Relaxed structures from a DFT study of the reaction Sc(acac)3* → Sc(acac)2* + acac* on Al/Sc-terminated Al3Sc(111) precovered with 2.5 CH3CH(CH2)CH3 per nm²

They can include metastable forms and reference structures, such as a clean host or a free molecule. Learned potentials proposed many of the starting structures, and made any amorphous part.

A slab (Al84C20H45Sc28), relaxed in rev-vdW-DF2 with the first 56 atoms held:
177
Lattice="15.3199 0 0 -7.66 13.2674 0 0 0 27.5" pbc="T T F"
Sc 0 0 6
Al 7.66 0 6
Al 2.736 0.948 6
Al 10.396 0.948 6
Sc 5.471 1.895 6
Al 13.131 1.895 6
Al 0.547 2.843 6
Al 8.207 2.843 6
Al 3.283 3.791 6
Sc 10.943 3.791 6
Al -1.641 4.738 6
Al 6.019 4.738 6
Sc 1.094 5.686 6
Al 8.754 5.686 6
Al -3.83 6.634 6
Al 3.83 6.634 6
Al -1.094 7.581 6
Sc 6.566 7.581 6
Al 1.641 8.529 6
Al 9.301 8.529 6
Sc -3.283 9.477 6
Al 4.377 9.477 6
Al -0.547 10.424 6
Al 7.113 10.424 6
Al -5.471 11.372 6
Sc 2.189 11.372 6
Al -2.736 12.32 6
Al 4.924 12.32 6
Al 6.019 0.316 8.364
Al 13.678 0.316 8.364
Al 1.094 1.264 8.364
Sc 8.754 1.264 8.364
Al 3.83 2.211 8.364
Al 11.49 2.211 8.364
Sc -1.094 3.159 8.364
Al 6.566 3.159 8.364
Al 1.641 4.107 8.364
Al 9.301 4.107 8.364
Sc 4.377 5.054 8.364
Al 12.037 5.054 8.364
Al -0.547 6.002 8.364
Al 7.113 6.002 8.364
Al 2.189 6.95 8.364
Sc 9.848 6.95 8.364
Al -2.736 7.897 8.364
Al 4.924 7.897 8.364
Sc 0 8.845 8.364
Al 7.66 8.845 8.364
Al -4.924 9.793 8.364
Al 2.736 9.793 8.364
Al -2.189 10.74 8.364
Sc 5.471 10.74 8.364
Al 0.547 11.688 8.364
Al 8.207 11.688 8.364
Sc -4.377 12.636 8.364
Al 3.283 12.636 8.364
Sc 2.157 2.54 10.648
Sc 12.041 0.621 10.73
Al -0.573 1.609 10.749
Al 7.098 1.586 10.738
Al 2.746 5.352 10.735
Sc -2.175 6.32 10.717
Al 5.469 6.316 10.734
Al 0.549 7.277 10.743
Al -3.814 11.061 10.737
Al -6.01 12.972 10.72
Al 4.35 0.614 10.844
Al 9.826 2.493 10.751
Al 4.902 3.505 10.834
Al 12.61 3.462 10.762
Al -0.037 4.397 10.754
Sc 7.644 4.431 10.783
Al 10.385 5.387 10.752
Al 8.191 7.262 10.758
Al -4.411 8.163 10.803
Sc 3.328 8.206 10.755
Al -1.638 9.151 10.773
Al 6.024 9.218 10.813
Al 1.07 10.073 10.82
Sc 8.794 10.107 10.758
Al 3.828 11.065 10.77
Al 6.553 11.988 10.76
Al 1.639 12.976 10.752
Sc -1.096 12.001 10.855
Sc 15.29 0.032 13.036
Sc 10.947 3.782 13.043
Sc 1.061 5.666 13.035
Al 7.751 0.135 13.067
Al 2.632 1.014 13.069
Al 8.284 2.793 13.093
Al 3.194 3.77 13.134
Al 3.837 6.462 13.089
Al 11.508 6.564 13.134
Sc 6.514 7.64 13.113
Al 1.669 8.436 13.095
Sc -3.34 9.471 13.094
Sc 2.127 11.351 13.133
Al -5.424 11.536 13.068
Sc 5.471 1.914 13.192
Al 0.5 2.856 13.238
Al 8.773 5.798 13.182
Al -1.092 7.626 13.243
Al 7.173 10.497 13.154
Al 4.909 12.254 13.247
Al 10.414 0.94 13.27
Al 13.121 1.913 13.259
Al -1.653 4.713 13.255
Al 6.062 4.788 13.432
Al 9.267 8.552 13.377
Al 4.333 9.47 13.411
Al -0.582 10.41 13.43
Al -2.778 12.315 13.479
H 4.708 1.327 15.104
C -4.952 9.021 15.14
H -3.95 9.529 15.134
C 4.87 0.23 15.234
H 6.343 8.353 15.164
C 5.282 8.725 15.191
C 0.631 10.603 15.176
H 1.732 10.816 15.229
C 5.839 3.874 15.295
H 5.925 2.769 15.402
H 0.599 9.527 15.425
H 4.782 4.107 15.521
H 8.695 4.043 15.607
H 10.714 6.925 15.606
H 5.441 9.744 15.603
H -5.596 9.814 15.571
H -4.816 12.791 15.606
H 2.491 8.348 15.703
H 5.835 0.148 15.762
H 8.352 0.093 15.78
H 4.45 6.856 15.907
H 8.338 7.413 16.128
H -1.082 11.581 16.067
C 10.467 7.858 16.155
C -3.939 13.109 16.205
H 6.828 5.545 16.256
C 4.551 7.898 16.271
C -0.038 11.369 16.348
H 2.925 1.87 16.403
C 6.709 4.46 16.436
C 8.101 3.838 16.513
H -3.189 11.08 16.527
H 8.034 2.741 16.626
C 3.156 8.434 16.576
H -2.758 8.208 16.657
C 0.65 12.697 16.66
C 9.132 7.633 16.859
H 3.202 9.498 16.863
C 3.278 1.045 17.045
H 1.691 12.527 16.987
C -3.544 11.944 17.108
C -3.727 8.086 17.169
H 8.664 4.233 17.374
H 6.384 7.463 17.399
H 2.691 7.877 17.405
H 8.832 8.532 17.426
H -0.621 9.544 17.403
H 0.126 13.235 17.466
H 9.188 6.787 17.562
C 5.381 7.879 17.562
C -0.083 10.485 17.6
H 2.456 0.771 17.725
H 4.114 1.424 17.656
H -4.402 11.613 17.715
C 5.988 4.279 17.779
H 4.982 4.725 17.758
H -3.913 8.989 17.772
H -2.737 12.241 17.799
H -3.64 7.23 17.857
H 0.936 10.229 17.932
H 5.876 3.207 18.011
H 5.501 8.904 17.951
H 4.886 7.278 18.341
H -0.591 10.999 18.432
H 6.554 4.747 18.6
